Task: estimate the DFT (r2SCAN) result for Hf2CoNiPt2Si4 (Cm) (remark: doubtful: it includes the strain energy of another functional's geometry).
Answer: mixing enthalpy with respect to Cm Hf$_{2}$CoNi$_{3}$Si$_{4}$ and Cm Hf$_{2}$CoPt$_{3}$Si$_{4}$ -7.934 meV per atom